Formula; Symmetry; Theory; Remark; D(E) averaged from about 0.2 eV below to about 0.2 eV above EF [states/eV per atom]
monoclinic SnReS₄; P2/m, No. 10; rSCAN; doubtful: the average over energy may be far from the value at the Fermi level itself, and can even change the other way; 0.625